{"formula": "cinnabar (HgS)", "sg": "P3221", "case": "+3% shear strain between [1-100] and [11-20]", "xc": "HSE06+D3", "calculated band-gap energy [eV]": 2.55, "experiment": "unstrained HgS (P3121): band gap = 2.1 eV (red form)"}
{"formula": "orthorhombic ordered Mg0.5Zn0.5SnAs2", "sg": "No. 39", "xc": "r²SCAN0", "calculated band-gap energy [eV]": 1.43}
{"formula": "Co3CuAl3", "sg": "R3m", "case": "+1.5% uniaxial strain along [0001]", "xc": "HSE06", "calculated band-gap energy [eV]": 0.00}
{"formula": "NbFeAs", "sg": "P-62m", "xc": "PBEsol+SOC", "remark": "not the ground state", "calculated band-gap energy [eV]": 0.00}
{"formula": "tetragonal CoIr3", "sg": "No. 139", "xc": "HSE06", "calculated band-gap energy [eV]": 0.00}
{"formula": "monoclinic WHf2Se3Te3", "sg": "No. 8", "case": "at 4 GPa", "xc": "HSE06", "calculated band-gap energy [eV]": 0.00}
{"formula": "rhombohedral ordered Cd0.75Hg0.25S0.5Se0.5", "sg": "No. 160", "xc": "vdW-DF3-opt2", "remark": "doubtful: the gap is so narrow that the bands may be crossed or inverted", "calculated band-gap energy [eV]": 0.03}
{"formula": "hexagonal SrAg4Zn", "sg": "No. 187", "case": "+2% biaxial strain in the (0001) plane", "xc": "r²SCAN+SOC", "calculated band-gap energy [eV]": 0.00}